r2SCAN run on CsCl-type CoSi [Pm-3m], In substituting for Co, 6.25% In (remark: doubtful) finished: total magnetic moment per cell = 10.74 μB
PBEsol run on Ca₃BSbO₃ [#194], Ge at the B position (Ge_B), 1/6 substitution finished: total magnetic moment per cell = 1 μB, maximum local spin moment = 0.097 μB
PBEsol run on gamma-gallium monoselenide [#160], Pt at the Ga position (Pt_Ga) (site 1 of 2), 1/14 substitution finished: total magnetic moment per cell = 0.997 μB, maximum local spin moment = 0.366 μB
r²SCAN+rVV10 run on CsLiHgTe₂ [#119], Mn at the Li position (Mn_Li), 1/5 substitution (remark: doubtful: the moment doesn't fit the electron count, so bands are partly filled on this k-mesh) finished: total magnetic moment per cell = 5.111 μB, maximum local spin moment = 4.501 μB
r²SCAN+rVV10 run on HgO [P3221], Co substituting for Hg, 8.33% Co finished: total magnetic moment per cell = 3.001 μB, maximum local spin moment = 2.494 μB
HSE06 run on In₅GaN₆ [#3], Zn at the In position (Zn_In) (site 2 of 3), 1/10 substitution (remark: doubtful) finished: total magnetic moment per cell = 0.250 μB, maximum local spin moment = 0.042 μB
PBEsol run on Ge3N4 [P31c], Li substituting for Ge (site 1 of 2), 1 in 12 (remark: doubtful: the cell isn't fully relaxed) finished: total magnetic moment per cell = 2.5 μB, maximum local spin moment = 0.502 μB
PBEsol run on RbScTl2I6 [R3], neutral Sc-on-Tl antisite (site 2 of 2), 30-atom cell finished: total magnetic moment per cell = 2 μB, maximum local spin moment = 0.609 μB
LDA run on Ba2NH [R3m], neutral H vacancy, 28-atom cell (remark: doubtful: a missing or small moment may come from starting with too little spin, or none) finished: total magnetic moment per cell = 0.000 μB, maximum local spin moment = 0.000 μB
mTASK run on cesium sodium iron chloride [#139], S at the Cl position (S_Cl), 1/18 substitution finished: total magnetic moment per cell = 14 μB, maximum local spin moment = 4.201 μB
r²SCAN+D3(BJ) run on lithium strontium orthosilicate [#121], neutral Sr monovacancy (V_Sr), 32-site supercell finished: total magnetic moment per cell = 2 μB, maximum local spin moment = 0.229 μB
r²SCAN+D3(BJ)-ATM run on Ag₂HgSiS₄ [#31], Sb at the Hg position (Sb_Hg), 1/4 substitution finished: total magnetic moment per cell = 1 μB, maximum local spin moment = 0.288 μB